Simulation summary

Crystal & Case & Method & Remark & Result \\
\hline
In-Zn-O in the amorphous phase (In:Zn at. ratio 5:1) & In atom (bonded to 5 O; 3.91 Å from the defect) at an O vacancy holding one H (charge -1; as H on metal; the missing O was bonded to 3 In; nearest metals In at 1.7 Å, In at 1.9 Å, In at 2.3 Å, Zn at 3.0 Å and In at 3.8 Å) & r²SCAN & such values missed their lab check, which had only other elements; a learned potential made the glass; it may ionize in a larger cell; metals trap two of the electrons, and in HSE06 such forms are almost never as stable as charge +1 & quadrupole coupling C_Q of ¹¹⁵In 175 MHz; field-gradient asymmetry η 0.65 \\
non-crystalline In–Ga–Zn oxide with [In]:[Ga]:[Zn] = 2:1:3 & In atom (bonded to 5 O at 2.11 to 2.32 Å), quenched structure 6, no defects & LAK on r2SCAN geometries & such values missed their lab check, which had only other elements; a learned potential made the glass & quadrupole coupling C_Q of ¹¹⁵In 195 MHz \\
non-crystalline In–Ga–Zn oxide with [In]:[Ga]:[Zn] = 5:1:6 & In atom (bonded to 6 O at 2.13 to 2.21 Å), quenched structure 6, no defects & r2SCAN with semicore states & such values missed their lab check, which had only other elements; a learned potential made the glass & quadrupole coupling C_Q of ¹¹⁵In 123 MHz \\
amorphous In-Ga-Zn oxide (In:Ga:Zn = 3:1:1) & In atom (bonded to 5 O; 4.00 Å from the defect) at interstitial H (charge +1; as a hydroxyl; nearest metals In at 2.4 Å, Zn at 2.6 Å, In at 2.6 Å, In at 2.9 Å and Ga at 3.0 Å) & r²SCAN & such values missed their lab check, which had only other elements; a learned potential made the glass & quadrupole coupling C_Q of ¹¹⁵In 116 MHz; field-gradient asymmetry η 0.86 \\